First-principles data

compound, space group, system, method, remark, result
B2 VRu, Pm-3m, "Pb substituting for Ru, 1 in 16", LDA, -, DOS within ~0.4 eV of EF 1.576 states/eV per atom
BaRhO6I, P312, "neutral Rh interstitial, 27-atom cell", r²SCAN, -, total spin moment per cell 1 μ_B; largest local magnetic moment (spin contribution) 0.474 μ_B
Zr3GeO8, I-42m, "Pd substituting for Zr (4-fold site), 1 in 12", HSE06, -, substitution energy 11.32 eV
CdHg2Zn3S6, P3m1, "neutral S vacancy (next to 1 Hg and 3 Zn), 48-atom cell, from the pure elements", LDA, doubtful: it includes the strain energy of another functional's geometry, E_form 2.72 eV